Computed values

SnPtS4 (P2/m), neutral S interstitial, 24-atom cell, from the pure elements by r2SCAN+rVV10 (remark: doubtful: it includes the strain energy of another functional's geometry) → E_form 2.30 eV
ordered HfPtS3.5Se0.5 (P1), neutral Hf self-interstitial, 24-atom cell, from the pure elements by r2SCAN+D3(BJ) → E_form -2.52 eV
PbCdSeTe (R3m), neutral Te vacancy, under +3% of biaxial strain in the (0001) plane (on the ordered crystal's own axes), 28-atom cell, from the pure elements by DFT-PBEsol → E_form 1.77 eV
InGaAl2O6 (P1), neutral F interstitial, 30-atom cell, from the pure elements by DFT-PBEsol (remark: doubtful: it relaxed to a cell whose proportions differ from the given one's by over 8%) → E_form -0.21 eV
ordered Zn2Ge0.5Si0.5O4 (I-4), neutral Zn vacancy, 28-atom cell, from the pure elements by MACE-MPA-0 (machine-learned potential) → E_form 5.68 eV
InGaO3 (R-3), neutral Ga vacancy, 40-atom cell, from the pure elements by DFT-PBEsol → E_form 9.68 eV
Fe (Fm-3m), neutral Fe self-interstitial, 27-atom cell, from the pure elements by DFT-PBEsol (remark: doubtful) → E_form 5.03 eV
ordered Mg0.2Cd0.2Zn0.6Se (Imm2), neutral Cd-on-Zn antisite (site 2 of 3), 30-atom cell, from the pure elements by DFT (LDA) (remark: doubtful: it includes the strain energy of another functional's geometry) → E_form 0.16 eV
GeBi2Te4, neutral Bi-on-Ge antisite in a sheet, under +1% of biaxial strain in its plane, 28-atom cell, from the pure elements by DFT-r2SCAN (remark: doubtful: it includes the strain energy of another functional's geometry) → E_form 0.07 eV
Cd3SiO5 (P4/nmm), neutral Cd vacancy (5-fold site), 36-atom cell, from the pure elements by DFT-PBE → E_form 4.92 eV
Ga2S2Te (I41md), neutral Ga-on-Te antisite, 30-atom cell, from the pure elements by PET-OMat-S+D3(BJ) (machine-learned potential) → E_form 1.92 eV
ordered Ge0.3Si0.7 (Imm2), neutral Ge-on-Si antisite (site 4 of 4), 30-atom cell, Si-rich by DFT-PBE (remark: doubtful: it includes the strain energy of another functional's geometry) → E_form -0.03 eV